Computed values

With r2SCAN, we obtain for monoclinic Ba$_{2}$SnF$_{8}$ [C2/m] a computed band gap of 5.40 eV.
With r2SCAN+rVV10, we obtain for triclinic YNbPd$_{2}$Se$_{5}$ [P-1] a computed band gap of 0.00 eV.
With HSE06, we obtain for tetragonal MgZnTe$_{2}$ [I-42d] a computed band gap of 2.70 eV.
Calculations on MgTi2Au [Pm] with r2SCAN yield a computed band gap of 0.00 eV.
Calculations on rhombohedral Mg$_{2}$ZrO$_{3}$ [R-3] with r2SCAN yield a computed band gap of 0.00 eV.
With r2SCAN+rVV10, we obtain for orthorhombic TiTa$_{2}$O$_{7}$ [Pnna] (NM calculation) a computed band gap of 3.07 eV.
With r2SCAN, we obtain for hexagonal Sc$_{2}$Sn [P6$_{3}$/mmc] a computed band gap of 0.00 eV.
Calculations on monoclinic HgGaTeSeBr [Cm] with HSE06 yield a computed band gap of 2.05 eV.
With HSE06, we obtain for KTaS4 [P1] a computed band gap of 2.26 eV.
With r2SCAN, we obtain for MgTaO [P21/m] a computed band gap of 0.00 eV.
With r2SCAN, we obtain for tetragonal MnGe$_{2}$ [P4/mmm] (NM calculation) a computed band gap of 0.00 eV.
With r2SCAN+U, we obtain for NiSc2O4 [P-1] a computed band gap of 3.56 eV.
With HSE06, we obtain for tetragonal TiGeO$_{4}$ [I4$_{1}$/a] a computed band gap of 4.31 eV.
Calculations on trigonal Ac$_{4}$Ni$_{5}$Hf$_{4}$Sn$_{3}$Sb$_{2}$F$_{10}$ [P3m1] with HSE06 yield a computed band gap of 0.00 eV.
Calculations on ZnNi2ZrO5 [P21/c] with r2SCAN+U yield a computed band gap of 3.05 eV.
With r2SCAN, we obtain for orthorhombic Co$_{4}$Sn$_{5}$ [Cmcm] a computed band gap of 0.00 eV.